Simulation summary

When an ordered monolayer of the thiol C8H18S (R-SH → RS* + ½ H2, R = octyl) on bare Al(111) (4.84 molecules per nm², 1 per cell) is calculated with BEEF-vdW on rev-vdW-DF2 geometries (remark: not checked against measurements), the work function of the surface without the monolayer is 4.32 eV.

When an ordered monolayer of the carboxylic acid C13H23F3O2 (R-COOH → RCOO* + ½ H2, R = 12,12,12-trifluorododecyl) on clean Ta(110) single-crystal surface (coverage 3.26 molecules nm⁻², 1 per surface cell) is calculated with r²SCAN+rVV10 on rev-vdW-DF2 geometries (remark: not checked against measurements), the work function of the surface without the monolayer is 5.00 eV.